First-principles data

PBEsol run on wurtzite AlN with Sr on 8.33% of the cation sites and Hf on 8.33% of the cation sites, stress-free, one quasi-random Al40Sr4Hf4N48 cell, lowest unconstrained path found for polarization reversal in 48 formula units (remark: not checked against measurements) finished: ΔE_sw (switching barrier) = 75.5 meV per formula unit
LAK on r2SCAN geometries run on InGaZnO4 in the amorphous state, In atom (neighbours O at 2.09, 2.10, 2.12, 2.13 and 2.22 Å; nearest metal Zn at 2.91 Å; 5.07 Å from the defect) at an O vacancy holding one H (charge 0; as H on metal; the missing O was bonded to 1 Ga and 2 Zn; nearest metals Ga at 1.9 Å, Zn at 1.9 Å, Zn at 2.2 Å, Zn at 3.4 Å and Ga at 3.8 Å) (remark: not checked against measurements; a learned potential made the glass; it may ionize in a larger cell; the isotropic part lacks core polarization; this form is never the stable one in HSE06) finished: A_iso(¹¹⁵In) = 184 MHz, smallest-magnitude principal value of the ¹¹⁵In hyperfine tensor = 181 MHz, principal ¹¹⁵In hyperfine coupling constant of intermediate magnitude = 181 MHz, ¹¹⁵In A-tensor principal value (largest by absolute value) = 191 MHz
rev-vdW-DF2 run on H2* + F* → HF* + H* on Ir(211) predosed to 14.6 F per nm², 1.09 nm² cell (remark: the layer has a lower arrangement that the search missed; the layer rearranges into a higher form than its reference, and a lower one may exist) finished: H···H distance in the TS, breaking bond = 1.01 Å, d(H–F) at the transition state for the incipient bond = 1.34 Å, magnitude of the imaginary frequency at the transition state in the rigid-slab approximation = 846 cm-1, net Bader charge of the adsorbate at the transition state = -0.27 e, zero-point vibrational energy correction to the forward reaction barrier = 0.03 eV
HSE06 run on zincblende InP in F-43m, cubic, Mg–P complex (Mg(In)–P(In)), charge 0, spin 1/2, about C1 symmetry, nucleus: P with 1 P at 2.27 Å and 3 In at 2.61 to 2.68 Å, 4.0 Å from the atom with the most spin (remark: the isotropic part lacks core polarization) finished: eigenvalue of A(³¹P) closest to zero = 60.1 MHz, ³¹P principal hyperfine coupling constant (intermediate in magnitude) = 63.6 MHz, ³¹P principal hyperfine coupling constant (largest in magnitude) = 111 MHz
HSE06 run on monoclinic HfO2 in P2_1/c, monoclinic, Sn–Ti complex (Sn(Hf)–Ti(Hf)), charge +1, spin 1/2, about C1 symmetry, nucleus: O with 1 Ti at 2.06 Å, 1 Hf at 2.23 Å and 1 Sn at 2.27 Å, with the most spin finished: net p-electron spin within the atom's projector augmented-wave sphere = 0.670 electrons
r2SCAN+rVV10 on rescaled r2SCAN geometries run on Cu in Fm-3m, Br trapped at a vacancy, Br next to 12 Cu, including the vacancy's formation, Br taken from HBr with release of H2 (remark: not checked against measurements) finished: dissolution energy neglecting zero-point vibrations = 2.65 eV, dissolution energy with r2SCAN zero-point correction = 2.64 eV
rev-vdW-DF2 run on OH-terminated α-cristobalite SiO2(101) with 4.9 single Si-OH groups per nm², band of the Si-O stretch of O bonded to Hf and Si (mixed with the Hf-O stretch of O bonded to Hf and Si; one mode per cell) at the reacting site after the step O-H* + HfCp2Cl2 → O-Hf(C5H5)2Cl* + HCl, 1.6 nm² cell (remark: not checked against measurements; the product may have lower forms) finished: integrated IR absorption intensity per cell, polarised along the surface normal = 490 km/mol
r2SCAN+rVV10//rev-vdW-DF2 run on loss of the CH3N(CH2)CH2CH(CH3)O ligand from Ni(CH3N(CH2)CH2CH(CH3)O)* to the Ni(111) surface, leaving Ni* (remark: this method puts whole depositions too far uphill) finished: ΔE_r (each adsorbed species calculated separately) = 0.25 eV